First-principles data

orthorhombic SRO, Ru and Sr on each other's sites, charge: 0 by r2SCAN meta-GGA → formation energy of a close antisite pair 4.89 eV
Nb2Te3 in C2/m, Nb and Te on each other's sites, charge: 0 by r²SCAN+rVV10 → formation energy of a close antisite pair 4.88 eV
NiPtSi₂ in P2₁/m, Ni and Pt on each other's sites, charge: 0 by r2SCAN meta-GGA → formation energy of a close antisite pair 0.18 eV
CaFeF₅ in P2₁/c, Ca and Fe on each other's sites, charge: 0 by r²SCAN+U → formation energy of a close antisite pair 1.60 eV
Ba3FeN3 in P63/m, Ba and Fe on each other's sites, charge: 0 by r2SCAN meta-GGA (remark: ends as another defect, in which an exchanged atom lies far from the site that it was given) → formation energy of a close antisite pair 4.77 eV
A15 Nb₃Rh, Nb and Rh on each other's sites, charge: 0 by r2SCAN meta-GGA → formation energy of a close antisite pair 1.03 eV
CaCu5-type SrCu₅, Cu and Sr on each other's sites, charge: 0 by r2SCAN meta-GGA (remark: ends as another defect, in which an exchanged atom lies far from the site that it was given) → formation energy of a close antisite pair 2.68 eV
Ti₈ON₇ in Fm-3m, N and O on each other's sites, charge: 0 by r2SCAN meta-GGA → formation energy of a close antisite pair 0.07 eV